Calculated properties

Crystal & Symmetry & Case & Functional & Remark & Result \\
\hline
Pb3SnS4 & No. 25 & neutral Sn self-interstitial (Sn(i)), 32-atom cell & HSE & - & theoretical energy gap between occupied and unoccupied states 0.000 eV \\
FrCuCl3 & C2/c & Br substituting for Cl (5-fold site), 1 in 18 & HISS & - & theoretical energy gap between occupied and unoccupied states 3.323 eV; net magnetic moment of the simulation cell (spin only) 6 μB; maximum local spin moment 0.698 μB \\
Nb8AsP7 & P1 & - & HSE & - & theoretical energy gap between occupied and unoccupied states 0.030 eV \\
In6NP3As2 & Cm & Ga substituting for In (site 4 of 6), 8.33% Ga & HSE & - & theoretical energy gap between occupied and unoccupied states 0.160 eV \\
ordered Rb1.5K0.5NaBi & No. 156 & neutral interstitial Li (Li(i)), 32-atom cell & r²SCAN & - & theoretical energy gap between occupied and unoccupied states 0.000 eV \\
CsGdS2 & No. 194 & neutral Gd-site vacancy (V(Gd)), 32-atom cell & B3PW91 & - & theoretical energy gap between occupied and unoccupied states 0.000 eV; maximum local spin moment 6.863 μB \\
ordered Hg0.8Zn0.2Se0.4Te0.6 & No. 44 & neutral Se self-interstitial (Se(i)), 30-atom cell & GGA-PBEsol & - & theoretical energy gap between occupied and unoccupied states 0.000 eV \\
Zr3Au2Al & No. 227 & Li substituting for Au (Li(Au)), 1 in 8 & r2SCANh & doubtful: the moment doesn't fit the electron count, so bands are partly filled on this k-mesh & theoretical energy gap between occupied and unoccupied states 0.000 eV; net magnetic moment of the simulation cell (spin only) 0.750 μB; maximum local spin moment 0.235 μB \\
AgHg2TlS4 & No. 121 & Cu substituting for Ag (Cu(Ag)), 1 in 4 & r2SCAN-L & - & theoretical energy gap between occupied and unoccupied states 0.000 eV \\
Ca2AlGeP & No. 11 & - & GGA-PBEsol & - & theoretical energy gap between occupied and unoccupied states 0.000 eV \\
Hg2Zn5Te7 & No. 160 & neutral Te self-interstitial (Te(i)), 42-atom cell & GAM & - & theoretical energy gap between occupied and unoccupied states 0.000 eV \\
YSc4AlN6 & No. 156 & neutral Y antisite on the Al site (Y(Al)), 48-atom cell & LDA & - & theoretical energy gap between occupied and unoccupied states 0.000 eV \\
ordered Ga0.875Al0.125As & No. 156 & Se substituting for As (Se(As)) (site 7 of 8), 12.5% Se & LDA & - & theoretical energy gap between occupied and unoccupied states 0.000 eV \\
KLiZnO2 & C2/m & Fe substituting for Zn, 1 in 6 & HSE & - & theoretical energy gap between occupied and unoccupied states 2.243 eV; net magnetic moment of the simulation cell (spin only) 4 μB; maximum local spin moment 3.548 μB \\
ordered Cd0.125Hg0.5Zn0.375Te & No. 35 & neutral Zn antisite on the Hg site (Zn(Hg)) (site 1 of 3), 32-atom cell & GGA-PBEsol & - & theoretical energy gap between occupied and unoccupied states 0.069 eV \\
ordered Sn0.0625Ge0.75Si0.1875 & No. 6 & - & SCAN+rVV10 & - & theoretical energy gap between occupied and unoccupied states 0.154 eV \\
Sn3GeSSe7 & Cm & Sb substituting for Se (site 6 of 7), 1 in 21 & r2SCAN+D3(BJ)-ATM & - & theoretical energy gap between occupied and unoccupied states 0.000 eV \\
SnSb4Se7 & P-3m1 & - & LDA & - & theoretical energy gap between occupied and unoccupied states 0.041 eV \\
rhombohedral LaAlO3 & No. 167 & Ni substituting for Al (Ni(Al)), 12.5% Ni & vdW-DF2 & - & theoretical energy gap between occupied and unoccupied states 0.000 eV \\
tetragonal YNbO4 & - & Te substituting for Nb (Te(Nb)), 10% Te & GGA-PBEsol & - & theoretical energy gap between occupied and unoccupied states 0.299 eV \\
ordered In0.875Ga0.125Te & No. 5 & Cd substituting for In (Cd(In)) (site 5 of 5), 1 in 14 & GGA-PBEsol & - & theoretical energy gap between occupied and unoccupied states 0.000 eV \\
Cd3HgZn4S8 & Pm & Au substituting for Zn (site 1 of 4), 1 in 8 & HSE12 & - & theoretical energy gap between occupied and unoccupied states 0.000 eV \\
PbBPO5 & P3121 & neutral P interstitial, 24-atom cell & GGA-PBEsol & - & theoretical energy gap between occupied and unoccupied states 0.760 eV \\
HgSnS & No. 2 & - & GGA-PBEsol & - & theoretical energy gap between occupied and unoccupied states 0.000 eV \\
Al7N2As5 & No. 8 & Si substituting for As (Si(As)) (site 3 of 3), 1 in 10 & vdW-DF-cx & - & theoretical energy gap between occupied and unoccupied states 0.000 eV \\
LaAgO & No. 129 & - & GGA-PBEsol & - & theoretical energy gap between occupied and unoccupied states 0.000 eV \\
ZnTiN2 & No. 122 & C substituting for N (C(N)), 1 in 16 & GGA-PBEsol & - & theoretical energy gap between occupied and unoccupied states 0.088 eV \\
Rb2AgVSe4 & Fddd & W substituting for V, 1 in 4 & HSEsol & - & theoretical energy gap between occupied and unoccupied states 1.290 eV; net magnetic moment of the simulation cell (spin only) 1 μB; maximum local spin moment 1.064 μB \\
Ti3InN & No. 221 & Sn substituting for In (Sn(In)), 1 in 8 & GGA-PBEsol & doubtful: the moment doesn't fit the electron count, so bands are partly filled on this k-mesh & theoretical energy gap between occupied and unoccupied states 0.000 eV \\
ordered Sn0.25Ge0.125Si0.625 & No. 156 & neutral Si self-interstitial (Si(i)), 64-atom cell & LDA & - & theoretical energy gap between occupied and unoccupied states 0.000 eV \\
stannite Ag2ZnSnS4 & - & Pd substituting for Ag (Pd(Ag)), 1 in 8 & GGA-PBEsol & - & theoretical energy gap between occupied and unoccupied states 0.000 eV \\
wurtz-stannite MgCu2SiSe4 & - & Pd substituting for Cu (Pd(Cu)), 1 in 8 & RS-DDH & - & theoretical energy gap between occupied and unoccupied states 1.056 eV; net magnetic moment of the simulation cell (spin only) 1 μB; maximum local spin moment 0.497 μB \\